DFT results

tetragonal Ca2N2Zn (space group I4/mmm), +0.8% biaxial strain in the (001) plane
functional: PET-MAD-S 1.6 (machine-learned potential)
strain energy: 1.075 meV/atom
average in-plane normal stress (+ tensile, − compressive): 1.324 GPa

trigonal BGaN2 (space group P3m1)
functional: PBEsol
theoretical energy band gap: 2.94 eV

orthorhombic GeSiTi2 (space group Pmmm), +3.38% shear strain between [001] and [010]
functional: r2SCAN
N(E) within ~0.2 eV of EF: 0.518 states/eV per atom
strain energy: -0.902 meV/atom
shear stress component: -0.385 GPa

W2Mo2Se7Te (space group Cm)
functional: rVV10
V/N: 22.1 Å³/atom

rutile MnF2 (space group P42/mnm)
functional: PBE+U
theoretical smallest direct gap: 3.686 eV
experiment: band gap = 9.0 eV (rutile)

tetragonal CsI6Pb2Rb (space group P4/mmm)
functional: PBEsol
hole conductivity effective mass (directional harmonic mean): 0.107 mₑ

ZnGaPS (space group R3m), -1.5% biaxial strain in the (0001) plane
functional: WC
strain energy: 4.933 meV/atom
average in-plane normal stress (+ tensile, − compressive): -2.738 GPa

rhombohedral PbSi6Sn (space group R3m)
functional: GFN1-xTB (tight binding)
modulus of rigidity (Hill average): 13.27 GPa
E_Hill: 36.32 GPa
elastic stiffness constant C11: 92.48 GPa
elastic stiffness constant C12: 43.56 GPa
elastic stiffness constant C13: 21.23 GPa
elastic stiffness constant C33: 68.66 GPa

Pb2NCl (space group R-3m)
functional: LDA
remark: without LO-TO splitting
highest phonon wavenumber at q = 0 (without LO–TO splitting): 334 1/cm

GeSSe, sheet
functional: HSE06
remark: doubtful
ionization potential: 6.52 eV

Se4SnZr, ultrathin sheet, +2.4% biaxial strain in its plane
functional: PET-OMat-S (machine-learned potential)
remark: without LO-TO splitting
highest phonon wavenumber at q = 0 (without LO–TO splitting): 234 1/cm

cubic Fe3Ge (space group Pm-3m)
functional: PBE
unit cell dimension a: 3.637 angstrom
crystallographic density Dx: 8.287 g/cm3
⟨dNN⟩: 2.572 angstrom
experiment: a = 3.66 Å (cubic L1_2 (ε1))